DFT results

intermetallic V2WPd12 [I4/m, #87] was studied in BEEF-vdW, where its atomic volume equals 15 Å^3/atom.
Within HSE06, the (0001) surface of IrRh3Cu3 [P63/m] (6.5 Å film) is found to have a work function Φ of 5.0 eV.
Within PBEsol+SOC, a (10-10)-oriented surface of AmCl3 (americium chloride) [P6_3/m, #176] (12.7 Å slab) is found to have a largest local magnetic moment (spin contribution) of 5.654 μ_B and a maximum on-site orbital magnetic moment (absolute value) of 1.848 μ_B.
Within HSE06, the SmSeO3Cl (010) surface [Pnma, #62] (7.1 Å slab) is found to have a calculated band gap of 3.6 eV.
Within r²SCAN, the (11-20) surface of RbGeO6I [P312] (7.6 Å film) is found to have a surface energy σ of 0.9 J m-2.
Within r²SCAN, Ge_Bi in BiInO3 (bismuth indium oxide) [R3c, #161] (on 1 of 8 sublattice sites) is found to have a total spin magnetic moment of the cell of 1 μ_B and a largest local magnetic moment (spin contribution) of 0.191 μ_B.
Within SevenNet-l3i5 (machine-learned potential), In3AlGaP5 [Pm] is found to have an excess enthalpy over a mechanical mixture of R3m In3Al2P5 and R3m In3Ga2P5 of -1.352 meV per atom.
The (110) surface of BaCrO4 [I41/amd] (8.3 Å film) was studied in HSE12, where its CBM depth below vacuum equals 3.7 eV.
Within r²SCAN+rVV10, F substituting for O (site 1 of 2) in CaNi4O8 [R-3m] (1 in 16) is found to have a total spin magnetic moment of the cell of 5 μ_B and a largest local magnetic moment (spin contribution) of 1.673 μ_B.
Co2Se3 [R-3c] was studied in PBEsol, where its density of states within about 0.4 eV of the Fermi energy equals 0.561 states/eV per atom, its Hill-averaged shear modulus GH equals 62.42 GPa, its modulus of elasticity (Hill average) equals 161.8 GPa, its stiffness matrix element C11 equals 229.0 GPa, its stiffness matrix element C12 equals 89.47 GPa and its stiffness matrix element C13 equals 104.2 GPa.
Within LDA, neutral Au_Ga in intermetallic Au6Cu2Ga [C2/m, #12] (supercell size: 36 atoms) is found to have a density of states within about 0.4 eV of the Fermi energy of 0.284 states/eV per atom.
A neutral Ir vacancy (next to 1 Fe, 7 Ir and 4 Ru) in RuFeIr4 [Pmmm] (36-atom cell, from the pure elements) was studied in PBEsol, where its E_form equals 2.5 eV.